Simulation summary

At the transition-state theory on r2SCAN+rVV10 level, the reaction RuCp2 → C10H9Ru* + H* (by C-H scission, on the surface's metal atoms; RuCp2 = bis(cyclopentadienyl)ruthenium) at a full inhibitor layer of acetic acid (bound by AcOH → C2H3O2* + ½ H2; 5.6 per nm²), less one molecule per cell, on TiN(100) (clean surface) (10 Pa gas pressure, 1.78 nm² cell) (remark: not checked against measurements; assumes that the H is carried off; from a constrained structure, not a true saddle; other bonds change too; with estimated vibrations) shows a log10(r_net / s⁻¹) per site at 150 °C, competing reactions neglected of -4.9, a log10(r_net / s⁻¹) per site at 250 °C, competing reactions neglected of -3.7 and a log10(r_net / s⁻¹) per site at 350 °C, competing reactions neglected of -3.0.

At the transition-state theory on r2SCAN+rVV10 level, the reaction Mo(NtBu)2(NMe2)2 → Mo(NtBu)2(NMe2)* + NMe2* (Mo(NtBu)2(NMe2)2 = bis(tert-butylimido)bis(dimethylamido)molybdenum) at a full inhibitor layer of 3-hexyne (bound by hexyne → C6H9* + ½ H2; 3.4 per nm²) on bare W(110) (1.48 nm² cell, gas at 10 Pa) (remark: not checked against measurements; a higher saddle may lie on the way; a product has no bond to the surface, and might desorb; the product can fall back, so it assumes a further step that takes 1 s; with estimated vibrations) shows a log10(r_net / s⁻¹) per site at 150 °C, competing reactions neglected of -46.4, a log10(r_net / s⁻¹) per site at 250 °C, competing reactions neglected of -41.3 and a log10(r_net / s⁻¹) per site at 350 °C, competing reactions neglected of -37.8.